Simulation summary

(001) monoclinic CsCu2PaSe4 surface (space group C2/m, #12) | r2SCAN | surface energy: 0.16 J/m2
(110) Cu3Au-type MgPt3 surface | r2SCAN+rVV10 | surface energy: 2.17 J/m2
(11-23) hexagonal Mg2O3Ti surface (space group P-6m2, #187) | r2SCAN | surface energy: 1.81 J/m2
LiNi5O6 (space group C2/m), (10-1) surface | r2SCAN | surface energy: 1.02 J/m2
Sr2Ca3O(O2)4 (space group C2/m), (103) surface | r2SCAN | surface energy: 0.38 J/m2
Mg3Rh2Cu2CdSb4 (space group P-4m2), (001) surface | r2SCAN+rVV10 | surface energy: 1.16 J/m2
(310) orthorhombic Al3CuN5P surface (space group C222_1, #20) | r2SCAN+rVV10 (remark: may be polar) | surface energy: 2.62 J/m2
(20-1) monoclinic FIn16S16Se7 surface (space group Pm, #6) | r2SCAN (remark: may be polar) | surface energy: 0.41 J/m2
Gd4Si2O7S3 (space group I41/amd), (001) surface | r2SCAN (remark: may be polar) | surface energy: 1.20 J/m2
PbCu4Au3O12 (space group P2), (100) surface | r2SCAN | surface energy: 1.14 J/m2
(001) monoclinic Hf15N30Nd2Sc13 surface (space group C2/m, #12) | r2SCAN | surface energy: 2.62 J/m2
(10-10) hexagonal Ba2P7Rh9Sr3 surface (space group P-6, #174) | r2SCAN | surface energy: 0.73 J/m2